Simulation summary

Compound	Theory	Remark	Jump rate per path in the next-easiest direction after the easiest at 25 °C [s⁻¹]	Jump rate per path in the next-easiest direction after the easiest at 100 °C [s⁻¹]	Jump rate per path in the next-easiest direction after the easiest at 250 °C [s⁻¹]	Jump rate per path in the next-easiest direction after the easiest at 400 °C [s⁻¹]
a single Au adatom on bare α-quartz SiO2(0001), closed by siloxane bridges	transition-state theory on HSE06//r2SCAN+rVV10	the same calculation in r2SCAN+rVV10 missed its lab check on barriers; the prefactor is assumed, and may be tenfold off; only a scale, as the barrier is under 3 kT	5.5e+12	7.1e+12	1e+13	1.3e+13